hydroxylated α-cristobalite SiO2(101) (single silanols, 4.9 OH/nm²), band of the rock of CH3 bonded to N (mixed with the antisymmetric deformation of CH3 bonded to N; the highest in wavenumber of 3 such; one mode per cell) at the reacting site before the step O-Hf(C5H5)(NMe2)(OH)* + H2O → O-Hf(C5H5)(OH)2* + HNMe2 (earlier: HfCp(NMe2)3 binds at O-H and loses NMe2 as HNMe2, then H2O replaces the grafted group's NMe2 with OH, releasing HNMe2), 1.6 nm² surface cell / PBEsol (remark: not checked against measurements) / IR intensity per cell with the field normal to the surface: 7.4 km/mol